{"formula": "clinoenstatite-type MgGeO₃", "case": "+3.6% uniaxial strain along [001]", "xc": "PBEsol", "CBM effective mass [m0]": 0.34}
{"formula": "orthorhombic PdNiGeSi", "sg": "Pmn2₁, No. 31", "case": "+0.5% biaxial strain in the (100) plane", "xc": "PBE", "DOS near EF (about ±0.2 eV) [states/eV per atom]": 0.324, "energy relative to the unstrained structure [meV atom⁻¹]": 0.223, "mean in-plane stress σ∥ (positive = tensile) [GPa]": 0.446}
{"formula": "cubic NiSi", "sg": "F4̄3m, No. 216", "observed": "NiSi (Pnma): formation enthalpy = -20.6 kcal/mol (298 K)", "xc": "PBE", "E_form [eV per atom]": 0.23}
{"formula": "ScIrSi3", "sg": "I4mm", "case": "+1.5% uniaxial strain along [110]", "xc": "PBE", "DOS near EF (about ±0.2 eV) [states/eV per atom]": 0.311, "energy relative to the unstrained structure [meV atom⁻¹]": 1.040, "uniaxial stress σ (positive in tension) [GPa]": 1.397}